First-principles data

Calculations on Na3SeH (Pm-3m) with r2SCAN yield a calculated smallest direct gap of 3.749 eV.

Calculations on RbLuRuH₆ (F4̄3m) with HSE06 yield a calculated smallest direct gap of 3.612 eV.

Calculations on reidite (ZrSiO4) (I41/a) (+2.4% biaxial strain in the (001) plane, other dimensions held) with DD-PBE0 yield a calculated smallest direct gap of 6.444 eV.

With HSE06, we obtain for NiAs-type BaO (P6₃/mmc) (uniaxial [11̄00] strain of +2.4%) a calculated smallest direct gap of 3.817 eV, an energy relative to the unstrained cell of 2.775 meV/atom and a uniaxial stress, positive in tension of 1.811 GPa. As measured, unstrained BaO (NaCl type, Fm-3m) has a smallest direct gap of 3.98 eV (single crystal, 2 K, direct gap at X point).

With LDA, we obtain for ScTlGeBr6 (P312) (on the lattice of ScTlGeCl6) a calculated smallest direct gap of 2.032 eV.

Calculations on MgHgZn₂Te₄ (P3m1) with HSE03 yield a calculated smallest direct gap of 1.138 eV.

With HISS, we obtain for SrTiO₃ (R3̄) (biaxial ε∥ = +1.5%, (101̄0) plane) a calculated smallest direct gap of 6.135 eV. Experiment gives unstrained SrTiO3 (Pm-3m) a smallest direct gap of 3.74 eV (photoelectrolysis quantum efficiency).

Calculations on CaB₂GeO₆ (R3̄) with HSE06 yield a calculated smallest direct gap of 6.931 eV.

Calculations on Al₇As₅Sb₂ (R3m) with HISS yield a calculated smallest direct gap of 1.777 eV and a hole mass (harmonic mean over directions) of 0.311 m_e.

With HSE06, we obtain for Cs₂SrI₃Cl (Immm) (lattice parameters set to Cs₂CaI₃Cl values) a calculated smallest direct gap of 5.125 eV.

With SG4, we obtain for TiGeO₄ (I4̄m2) a calculated smallest direct gap of 2.639 eV.

Calculations on perovskite LaLuO₃ (+2% (001) biaxial strain, out-of-plane dimension fixed) with HSE06 yield a calculated smallest direct gap of 6.163 eV. When unstrained LaLuO3 (perovskite, Pnma) is measured, the optical gap is 5.6 eV.

With HSE06, we obtain for In₃Ga₃SbAs₅ (Pmm2) a calculated smallest direct gap of 0.350 eV and a hole mass (harmonic mean over directions) of 0.075 m_e.

With r2SCAN, we obtain for MoN₂ (P6̄m2) (biaxial ε∥ = +0.75%, (0001) plane) a calculated smallest direct gap of 1.183 eV.

With HSE06, we obtain for Pb₂Cd₂S₃Se (R3̄m) a calculated smallest direct gap of 1.363 eV.

With r2SCAN, we obtain for CaMgGe (F-43m) a calculated smallest direct gap of 1.484 eV.